Simulation summary

Formula; Symmetry; System; Method; Remark; Result
tetragonal AlZn2AgSe4; I-42m; -; DD-r2SCANH+SOC; -; calculated electronic band gap 2.55 eV
full-Heusler Co2FeGe; -; under uniaxial strain of +0.8% in the [111] direction; HSE; without LO-TO splitting; highest-frequency Γ mode without LO–TO splitting 252 1/cm
tetragonal Al2Sr; I41/amd; -; BLYP; -; calculated electronic band gap 0.00 eV
trigonal Mg6Se5O; P31m; -; r²SCAN; -; "D_calc 3.349 g/cc; mean distance to the closest neighbouring atom 2.323 Å; lattice parameter a 7.020 Å; c lattice constant 6.467 Å; mean separation ⟨d⟩ between selenium and its 4 closest neighbors 2.568 Å; mean separation ⟨d⟩ between oxygen and its 4 closest neighbors 2.040 Å"
hexagonal CuBaGe; P63/mmc; -; PET-MAD-S 1.6 (machine-learned potential); -; "isotropic shear modulus μ (Hill approximation) 22.03 GPa; isotropic Young's modulus in the Voigt–Reuss–Hill (VRH) scheme 57.67 GPa; elastic constant C11 77.55 GPa; elastic constant C12 41.41 GPa; elastic constant C13 34.28 GPa; elastic constant C33 77.59 GPa"
rhombohedral Sn2CdPb2S5; R-3m; -; r²SCAN; -; "lattice parameter a 4.113 Å; c lattice constant 50.18 Å; D_calc 6.264 g/cc; mean distance to the closest neighbouring atom 2.885 Å; minimum first-shell coordination distance d_min of Sn 2.898 Å; longest Sn bond length in the first coordination shell 2.912 Å"
trigonal Zn3HgS4; P3m1; -; r2SCAN+SOC; -; calculated E_g^dir 1.285 eV
rhombohedral AuRuF6; R-3; -; SOGGA; not the ground state; enthalpy of formation -1.33 eV atom⁻¹
trigonal NbTaHfC3; P3m1; -; rev-vdW-DF2; -; calculated electronic band gap 0.00 eV
trigonal AlGaBAs3; P3m1; under 7.5 GPa; r2SCAN+D3(BJ); -; volume 18.2 A^3/atom
cubic Ag3Pt; Pm-3m; under uniaxial strain of +1% in the [001] direction; HSE; -; volume 16.9 A^3/atom
tetragonal GaZnBaSi2; I-4m2; -; GGA-PBEsol; without LO-TO splitting; highest-frequency Γ mode without LO–TO splitting 378 1/cm
trigonal In3Au2; P-3m1; -; MACE-MPA-0 (machine-learned potential); -; volume 24.0 A^3/atom
stannite-type CdCu2SiTe4; -; -; optB88-vdW; -; calculated E_g^dir 0.376 eV
triclinic AlGaCdSSe3; P1; -; r²SCAN; without LO-TO splitting; highest-frequency Γ mode without LO–TO splitting 416 1/cm
rhombohedral Bi4AlIn3; R3m; -; optB88-vdW; -; volume 38.8 A^3/atom